Computed values

CmPt2 (space group Fd-3m), +0.5% uniaxial strain parallel to [111] by PBEsol → density of states within about 0.2 eV of the Fermi level 0.503 states/eV per atom, largest spin moment on one atom 6.692 μB, energy relative to the unstrained cell 0.372 meV/atom, uniaxial stress, positive in tension 1.244 GPa
Lu2InSi2 (space group Immm) by HSE06 → density of states within about 0.2 eV of the Fermi level 0.367 states/eV per atom
MnPt2Co (space group I4/mmm) by r2SCAN (remark: not the ground state) → density of states within about 0.2 eV of the Fermi level 0.587 states/eV per atom, mean Fermi velocity 4.593 10⁵ m/s, spin polarisation near the Fermi level -26.13 %, largest spin moment on one atom 3.799 μB
Zr2AgGa3 (space group R-3m) by r2SCAN → density of states within about 0.2 eV of the Fermi level 0.512 states/eV per atom
Sn2ZrS3Te3 (space group P3m1), +0.8% uniaxial strain parallel to [11-20] by HSE06 → density of states within about 0.2 eV of the Fermi level 0.134 states/eV per atom
CdZn2STe2 (space group C222), under biaxial strain of -1% in the (001) plane by LDA → density of states within about 0.2 eV of the Fermi level 0.019 states/eV per atom, energy relative to the unstrained cell 1.265 meV/atom, mean in-plane stress, positive in tension -0.884 GPa
CoNi2Pb (space group P4/mmm) by PBEsol → density of states within about 0.2 eV of the Fermi level 1.046 states/eV per atom, mean Fermi velocity 1.656 10⁵ m/s, spin polarisation near the Fermi level -76.66 %, largest spin moment on one atom 0.878 μB
MgPt5Sn (space group P4/mmm) by HSE06 → density of states within about 0.2 eV of the Fermi level 0.487 states/eV per atom
Nb2CoRu3 (space group Cmmm) by PBEsol → density of states within about 0.2 eV of the Fermi level 0.901 states/eV per atom
Zr2B3 (space group Cmcm) by vdW-DF3-opt1 → density of states within about 0.2 eV of the Fermi level 0.394 states/eV per atom
TiNb3Ga4 (space group Pmm2), under biaxial strain of +2% in the (001) plane by PBEsol → density of states within about 0.2 eV of the Fermi level 0.447 states/eV per atom, energy relative to the unstrained cell 12.01 meV/atom, mean in-plane stress, positive in tension 5.754 GPa
Ti4RuAu (space group P4/mmm), [001] axis strained by +3.6%, remaining dimensions unchanged by MS-PBEl → density of states within about 0.2 eV of the Fermi level 0.572 states/eV per atom
Mn4CuC2As (space group P-6m2), lattice parameters set to Mn4AuC2As values by HISS → density of states within about 0.2 eV of the Fermi level 0.322 states/eV per atom, spin polarisation near the Fermi level 15.21 %, largest spin moment on one atom 4.008 μB
CdAuSb (space group P63mc), lattice parameters set to MgAuSb values by LDA → density of states within about 0.2 eV of the Fermi level 0.340 states/eV per atom
Hf2ZrSeTe5 (space group P3m1) by r²SCAN+rVV10 → density of states within about 0.2 eV of the Fermi level 0.184 states/eV per atom
Hf2NbS5Te (space group Cm), -1% uniaxial strain parallel to [100] by r²SCAN+D3(BJ) → density of states within about 0.2 eV of the Fermi level 0.359 states/eV per atom, energy relative to the unstrained cell 0.989 meV/atom, uniaxial stress, positive in tension -1.313 GPa